Simulation summary

We ran RPBE on KMgIn3 (space group I-4m2, No. 119) (remark: relaxed again to a volume 10% larger than its try's) and found that its adsorption energy of H by RPBE is 0.00 eV.

We ran RPBE on the (110) surface of ScMg2Ag (space group Fm-3m) (slab: large) and found that its adsorption energy of H by RPBE is -0.61 eV.

We ran RPBE on a (110)-oriented surface of CeAu4Zn2 (space group I4/mmm, No. 139) and found that its adsorption energy of H by RPBE is 0.06 eV, its adsorption energy of OH by RPBE is -1.01 eV and its adsorption energy of H less that of OH by RPBE is 1.07 eV.

When BaMgTe2 (space group Pnma, No. 62) is calculated with RPBE (remark: +1.09 eV on another face), the adsorption energy of H by RPBE is 1.33 eV.

When the (110) surface of In2SnTe (space group I-42d) is calculated with RPBE (remark: relaxed again to a volume 11% larger than its try's), the adsorption energy of H by RPBE is 0.55 eV.

When a (110)-oriented surface of MnCoGa (space group I4mm, No. 107) is calculated with RPBE, the adsorption energy of H by RPBE is -0.30 eV, the adsorption energy of N by RPBE is 0.30 eV and the adsorption energy of H less that of N by RPBE is -0.604 eV.

We ran RPBE on a (111)-oriented surface of Cu3Au-type Pt3In and found that its adsorption energy of H by RPBE is -0.47 eV, its adsorption energy of OH by RPBE is 0.79 eV and its adsorption energy of H less that of OH by RPBE is -1.26 eV.

When a (010)-oriented surface of SrAg2GeTe4 (space group I222, No. 23) is calculated with RPBE (remark: relaxed again to a b axis 12% longer than its try's), the adsorption energy of H by RPBE is 0.99 eV.

We ran RPBE on ScNiB4 (space group Pbam, No. 55) (remark: −0.67 eV on another face) and found that its adsorption energy of H by RPBE is -0.88 eV.

We ran RPBE on a (211)-oriented surface of Cs4Au3 (space group I-43d, No. 220) (remark: relaxed again to an a axis 8% longer than its try's) and found that its adsorption energy of H by RPBE is 0.23 eV.

When Nb3W5 (space group R3m, No. 160) (slab: large) is calculated with RPBE, the adsorption energy of H by RPBE is -0.68 eV, the adsorption energy of OH by RPBE is -1.205 eV and the adsorption energy of H less that of OH by RPBE is 0.53 eV.

We ran RPBE on a (104)-oriented surface of Sc4PdZn3 (space group P4/mmm, No. 123) and found that its adsorption energy of H by RPBE is -0.76 eV.